First-principles data

Crystal & Symmetry & Theory & Calculated VBM–CBM gap [eV] \\
\hline
ordered PtGe$_{0.5}$Si$_{0.5}$ & P4/mmm, No. 123 & LDA & 0.0 \\
Ga$_3$P$_2$As & I$\bar{4}$m2, No. 119 & PBE0@PBE & 2.7 \\